Calculated properties

r²SCAN run on As2GaN3 [P3m1, No. 156] finished: formation energy = 0.38 eV/atom
r²SCAN+D3(BJ) run on CeHCl2 [P6_3/mmc, No. 194] (remark: doubtful: the cell isn't fully relaxed) finished: formation energy = -2.04 eV/atom